Calculated properties

[DFT (r2SCAN)] AcP in P63/mmc, no. 194, temperature: 300: 4-phonon to total scattering rate ratio for heat-carrying modes (phonon BTE, r2SCAN, 300 K) = 8.0 %, MFP below which phonons contribute 50% of κ_lat at 300 K (r²SCAN, BTE) = 65.2 nm
[DFT (r2SCAN)] Gd2MgSiO6 in P21/c, no. 14, temperature: 300: 4-phonon to total scattering rate ratio for heat-carrying modes (phonon BTE, r2SCAN, 300 K) = 3.9 %, MFP below which phonons contribute 50% of κ_lat at 300 K (r²SCAN, BTE) = 91.0 nm